We ran RPBE+D4 on Co diffusion along the coherent interface of Cu(111) with two sheets of h-BN (near-coincidence 1:1 cell, rotated through 0°, BN layer under 0.7% and 0.7% in-plane strain) (remark: the same calculation in r2SCAN missed its lab check; an idealized interface) and found that its migration barrier of the pair of substitutional Co and a vacancy on Cu sites (along [-101]) is 0.92 eV and its migration barrier of the pair of substitutional Co and a vacancy on Cu sites (along [1-21]) is 0.92 eV.